DFT results

amorphous SiO2 with 4.1 OH per nm², C atom (in C2H6ClSi; bonded to 3 H and Si; one of 2 alike) of the adsorbed product of the step O-H* + SiMe3Cl → O-SiMe2Cl* + CH4, coverage 0.69 per nm²; r2SCAN ΔSCF on r2SCAN+rVV10 geometries (remark: not checked against measurements; one small patch, and a learned potential made the glass; the surface is metastable, as it has a lower form; the product may have lower forms); C 1s binding energy shift relative to C bonded to 3 H and one Si in gas-phase SiMe3Cl 0.01 eV; initial-state part of the C 1s shift (relative to C bonded to 3 H and Si in gaseous SiMe3Cl) 0.60 eV; final-state (screening) part of the C 1s shift (relative to C bonded to 3 H and Si in gaseous SiMe3Cl) -0.59 eV